Calculations on In3Ga2ScN6 (space group C2/m, #12) with LAK (remark: doubtful: it includes the strain energy of another functional's geometry) yield an excess enthalpy over a mechanical mixture of R-3m ScInN2 and R-3m GaInN2 of 9.904 meV per atom.

Calculations on InAlP2 (space group P-4m2, #115) with DFT-PBEsol yield a theoretical bandgap of 1.5 eV. As measured, Al0.5In0.5P (alloy, F-43m) has a smallest direct gap of 2.61 eV (film, 6e+17 carriers per cm³, p-type cladding layer in laser structure, photoreflectance).

Calculations on a neutral missing Cu atom in CuBa2O2Cl (space group R-3m, #166) (24-atom cell, from the pure elements) with PBE+D3 (remark: doubtful: it includes the strain energy of another functional's geometry) yield an E_f of 1.7 eV.

With rev-vdW-DF2, we obtain for a two-dimensional (2D) nanosheet of Sn3S2 (space group P21/m, #11) (1 layer) an electron work function of 4.6 eV.

With DFT (LDA), we obtain for a two-dimensional (2D) nanosheet of ZrHfS4 (space group C2/m, #12) (2 layers) an electron affinity χ of 5.6 eV.

Calculations on a neutral missing Ti atom (next to 2 C and 4 N) in Ti2Hf2CN3 (space group Pmm2, #25) (32-atom cell) with DFT-PBE yield an average outward displacement of the defect's nearest neighbors of 0.075 angstrom and a max. displacement of host atoms of 0.103 angstrom.

With PBE+D3, we obtain for cristobalite-type BAsO4(100) (space group I-4, #82) (6.9 Å film) (remark: doubtful: it includes the strain energy of another functional's geometry) an E_surf of 1.7 J m⁻².

Calculations on the (100) surface of Ag2S (space group Cmcm) (4.7 Å film) with DFT-PBEsol yield an electron affinity χ of 3.6 eV. Experimentally, Ag2S (P21/c) has an electron affinity of 3.66 eV.

Calculations on Al5GaP2As4(010) (space group Cm, #8) (18.0 Å film) with RPBE yield a VBM depth below vacuum of 5.1 eV.

With MACE-MPA-0 (machine-learned potential), we obtain for the (100) surface of CdAl2 (space group Immm) (4.3 Å film) an E_surf of 0.8 J m⁻².

Calculations on Zn3Hg2S5(11-20) (space group R3m, #160) (7.8 Å film) with DFT-PBEsol yield an electron affinity χ of 4.4 eV.

Calculations on MoSiC2(11-20) (space group P3m1, #156) (4.7 Å film) with vdW-DF (remark: doubtful: it includes the strain energy of another functional's geometry) yield an E_surf of 1.9 J m⁻².

Calculations on a neutral S-on-Mo antisite in MoVSTe3 (space group P3m1, #156) (24-atom cell) with rVV10 yield a DOS near E_F (about ±0.4 eV) of 0.582 states/eV per atom, a spin polarisation of the electronic states near the Fermi level of -6.98 %, a net spin magnetic moment per cell of 4.466 μ_B and a largest atomic spin magnetic moment of 0.876 μ_B.

Calculations on antifluorite K2S(111) (17.2 Å film) with HSEsol yield an electron affinity χ of 1.0 eV.

With PBE+D3(BJ), we obtain for a two-dimensional (2D) nanosheet of MgSn3O4 (space group Amm2, #38) (2 layers) (remark: doubtful) an effective mass of electrons of 0.70 m₀.

Calculations on FeSr2H6(111) (space group Fm-3m, #225) (12.9 Å film) with DFT-PBEsol (remark: doubtful) yield an electron affinity χ of 1.2 eV.